Computed values

Ta2Nb2GeSi (P4mm) by r2SCAN-L -> enthalpy of formation -0.32 eV atom⁻¹
AuGeAs (P3m1) by r²SCAN -> lowest optical phonon frequency at Γ (imaginary shown as negative) 105.0 cm⁻¹